Simulation summary

GGA-PBEsol predicts that the YCuCoP$_{2}$(100) surface (I$\bar{4}$m2) (7.7-Å-thick slab) (remark: doubtful: it includes the strain energy of another functional's geometry) has a surface energy of 1.65 J/m2.

MACE-MPA-0 (machine-learned potential) predicts that the NbW$_{2}$(010) surface (Fmmm) (9.1-Å-thick slab) has a surface energy of 2.96 J/m2.

LDA gives the GaBP$_{2}$(11$\bar{2}$0) surface (R3m) (5.2-Å-thick slab) a surface energy of 0.92 J/m2.

GGA-PBEsol gives the (001) surface of NaTl (Fd-3m) (7.5 Å film) a surface energy of 0.44 J/m2.